r2SCAN run on Lu7HfW11SbO48 (space group P1) finished: V/N = 12.8 Å^3/atom